First-principles data

We ran PET-OMat-S+D3(BJ) (machine-learned potential) on rhombohedral GaBiSeTe2 in R3m, rhombohedral (remark: doubtful: the cell is unstable against strain in DFT) and found that its stiffness matrix element C11 is 2.56 GPa, its stiffness matrix element C12 is 90.77 GPa, its stiffness matrix element C13 is 25.26 GPa, its stiffness matrix element C33 is 41.60 GPa and its stiffness matrix element C44 is -46.39 GPa.

When cubic FeSe in Fm-3m, cubic (at a pressure of 3 GPa) is calculated with SevenNet-0 (machine-learned potential), the stiffness matrix element C11 is 145.9 GPa, the stiffness matrix element C12 is 30.46 GPa and the stiffness matrix element C44 is -14.70 GPa.

We ran MACE-MPA-0 (machine-learned potential) on hexagonal HfIn2CdO6 in P-6m2, hexagonal and found that its stiffness matrix element C11 is 154.7 GPa, its stiffness matrix element C12 is 200.8 GPa, its stiffness matrix element C13 is 49.78 GPa, its stiffness matrix element C33 is 70.07 GPa and its stiffness matrix element C44 is 29.90 GPa.

When cubic CeOS in F-43m, cubic is calculated with LDA (remark: doubtful: the cell is unstable against strain in DFT), the stiffness matrix element C11 is 196.2 GPa, the stiffness matrix element C12 is 78.82 GPa and the stiffness matrix element C44 is -155.8 GPa.

When cubic AlCu in Pm-3m, cubic is calculated with AM05 (remark: doubtful: the cell is unstable against strain in DFT), the stiffness matrix element C11 is 116.1 GPa, the stiffness matrix element C12 is 133.6 GPa and the stiffness matrix element C44 is 57.48 GPa.

We ran MACE-MPA-0 (machine-learned potential) on Ga3Ge2 in P4/mbm and found that its stiffness matrix element C11 is -14.79 GPa, its stiffness matrix element C12 is 121.0 GPa, its stiffness matrix element C13 is 43.78 GPa, its stiffness matrix element C33 is 41.44 GPa and its stiffness matrix element C44 is 6.10 GPa.

When fcc Fe in Fm-3m is calculated with CHGNet 0.3.0 (machine-learned potential) (remark: not the ground state), the stiffness matrix element C11 is 31.63 GPa, the stiffness matrix element C12 is 53.25 GPa and the stiffness matrix element C44 is 67.36 GPa. In experiments on it, the C11 is 154 GPa (fcc, 1428 K), the C12 is 122 GPa (fcc, 1428 K) and the C44 is 77 GPa (γ (fcc), single crystal, 1428 K, adiabatic, approximate).

When cubic IrIn in Pm-3m, cubic is calculated with GGA-PBEsol (remark: doubtful: the cell is unstable against strain in DFT), the stiffness matrix element C11 is 167.7 GPa, the stiffness matrix element C12 is 217.3 GPa and the stiffness matrix element C44 is 93.01 GPa.

When rhombohedral ordered HgS0.5Se0.5 in R3m, rhombohedral (keeping the Cd2SSe lattice) is calculated with CHGNet 0.3.0+D3(BJ) (machine-learned potential), the stiffness matrix element C11 is 68.16 GPa, the stiffness matrix element C12 is 57.09 GPa, the stiffness matrix element C13 is 53.71 GPa, the stiffness matrix element C33 is 67.04 GPa and the stiffness matrix element C44 is -17.88 GPa.

When rhombohedral CuAg3Br4 in R-3m, rhombohedral is calculated with PET-OMAD-S (machine-learned potential), the stiffness matrix element C11 is 43.50 GPa, the stiffness matrix element C12 is 64.48 GPa, the stiffness matrix element C13 is 48.90 GPa, the stiffness matrix element C33 is 72.74 GPa and the stiffness matrix element C44 is 13.87 GPa.

When rhombohedral SnPbP2 in R3m, rhombohedral is calculated with PET-OMAD-S+D3(BJ) (machine-learned potential), the stiffness matrix element C11 is 71.68 GPa, the stiffness matrix element C12 is 21.16 GPa, the stiffness matrix element C13 is 9.88 GPa, the stiffness matrix element C33 is 49.29 GPa and the stiffness matrix element C44 is -13.47 GPa.

When tetragonal Ge5HfN8 in I-4, tetragonal is calculated with PET-OMat-S (machine-learned potential), the stiffness matrix element C11 is 186.3 GPa, the stiffness matrix element C12 is 189.2 GPa, the stiffness matrix element C13 is 133.5 GPa, the stiffness matrix element C33 is 199.8 GPa and the stiffness matrix element C44 is 94.76 GPa.